Simulation summary

gaseous SiHF2Br, name: bromodifluorosilane by ωB97X-D3(BJ) => angle F-Si-H 110 °
gaseous SiHF2Cl, name: chlorodifluorosilane by ωB97X-D3(BJ) => angle F-Si-H 110 °